hafnium(III) nitride (Fm-3m), cobalt impurity atoms dissolved, chemical potentials bounded by the elemental phases or spontaneous vacancy formation, competing compounds not considered by RPBE on r2SCAN geometries (remark: not checked against measurements) => activation energy for interstitial diffusion at equilibrium under Hf-rich conditions, referenced to the most stable site 4.75 eV, activation energy for interstitial diffusion at equilibrium under N-rich conditions, referenced to the most stable site 4.72 eV
Ti5Si3 (P63/mcm), dissolved Au, rich limits set by the pure elements or spontaneous vacancies, ignoring other compounds by r2SCAN (remark: not checked against measurements) => activation energy for interstitial diffusion at equilibrium under Ti-rich conditions, referenced to the most stable site 2.43 eV, activation energy for interstitial diffusion at equilibrium under Si-rich conditions, referenced to the most stable site 1.70 eV